With r2SCAN, we obtain for Ca6Ag3N (P21/c) an average Bader volume of Ca of 16.7 Å³, an average Bader volume of Ag of 48.8 Å³ and an average Bader volume of N of 22.6 Å³.
Calculations on Ra2LaBiO6 (R-3) with r2SCAN yield an average Bader volume of Ra of 27.6 Å³, an average Bader volume of La of 17.6 Å³, an average Bader volume of Bi of 12.4 Å³ and an average Bader volume of O of 15.2 Å³.
With r2SCAN+rVV10, we obtain for monoclinic La6CP2Se3 (C2/m, no. 12) an average Bader volume of La of 22.6 Å³, an average Bader volume of C of 23.4 Å³, an average Bader volume of P of 31.4 Å³ and an average Bader volume of Se of 33.4 Å³.
Calculations on rhombohedral Ti2Sn(PO4)3 (R-3c, no. 167) with r2SCAN+U yield an average Bader volume of Ti of 7.3 Å³, an average Bader volume of Sn of 22.4 Å³, an average Bader volume of P of 2.8 Å³ and an average Bader volume of O of 15.8 Å³.
With r2SCAN+rVV10, we obtain for Ca6As2PS (P21/c) an average Bader volume of Ca of 15.9 Å³, an average Bader volume of As of 49.9 Å³, an average Bader volume of P of 41.4 Å³ and an average Bader volume of S of 35.8 Å³.
Calculations on Ba8Pt3Au2 (C2/m) with r2SCAN yield an average Bader volume of Ba of 38.8 Å³, an average Bader volume of Pt of 43.6 Å³ and an average Bader volume of Au of 57.9 Å³.
With r2SCAN, we obtain for rhombohedral SrPd12B6 (R-3m, no. 166) an average Bader volume of Sr of 19.1 Å³, an average Bader volume of Pd of 15.8 Å³ and an average Bader volume of B of 8.2 Å³.
Calculations on trigonal K3Na2ZnF9 (P-3m1, no. 164) with r2SCAN yield an average Bader volume of K of 19.5 Å³, an average Bader volume of Na of 7.1 Å³, an average Bader volume of Zn of 7.0 Å³ and an average Bader volume of F of 15.4 Å³.
With r2SCAN, we obtain for trigonal LiBaRh2As2 (P-3m1, no. 164) an average Bader volume of Li of 3.1 Å³, an average Bader volume of Ba of 27.2 Å³, an average Bader volume of Rh of 20.9 Å³ and an average Bader volume of As of 22.5 Å³.
With r2SCAN+rVV10, we obtain for Rb4VTe4 (P42/nmc) an average Bader volume of Rb of 31.8 Å³, an average Bader volume of V of 13.0 Å³ and an average Bader volume of Te of 60.6 Å³.
Calculations on orthorhombic FrZnNiF6 (Imma, no. 74) with r2SCAN+U yield an average Bader volume of Fr of 39.1 Å³, an average Bader volume of Zn of 8.3 Å³, an average Bader volume of Ni of 7.1 Å³ and an average Bader volume of F of 13.5 Å³.
Calculations on monoclinic Ta2Ru2SbAs (Pm, no. 6) with r2SCAN yield an average Bader volume of Ta of 15.3 Å³, an average Bader volume of Ru of 19.1 Å³, an average Bader volume of Sb of 22.0 Å³ and an average Bader volume of As of 19.7 Å³.
Calculations on monoclinic Na2PuSbSe4 (P2/m, no. 10) with r2SCAN+rVV10 yield an average Bader volume of Na of 9.6 Å³, an average Bader volume of Pu of 21.5 Å³, an average Bader volume of Sb of 22.1 Å³ and an average Bader volume of Se of 36.1 Å³.
Calculations on orthorhombic K2NaGaP2 (Ibam, no. 72) with r2SCAN+rVV10 yield an average Bader volume of K of 23.2 Å³, an average Bader volume of Na of 9.5 Å³, an average Bader volume of Ga of 15.0 Å³ and an average Bader volume of P of 39.3 Å³.
With r2SCAN+U, we obtain for trigonal CaInPuBr6 (P-31c, no. 163) an average Bader volume of Ca of 13.9 Å³, an average Bader volume of In of 33.5 Å³, an average Bader volume of Pu of 21.7 Å³ and an average Bader volume of Br of 43.4 Å³.
Calculations on orthorhombic Cs2MnSiSe4 (Fddd, no. 70) with r2SCAN+rVV10 yield an average Bader volume of Cs of 40.4 Å³, an average Bader volume of Mn of 15.0 Å³, an average Bader volume of Si of 8.3 Å³ and an average Bader volume of Se of 40.7 Å³.